DFT results

When FePO4 (Cmcm) ((001) biaxial strain, ε = -2%) is calculated with PBEsol, the calculated bandgap energy is 0.00 eV.
We ran r2SCAN on Fe4Ni (R-3m) (remark: doubtful: it includes the strain energy of another functional's geometry) and found that its ΔHf is -0.03 eV atom⁻¹.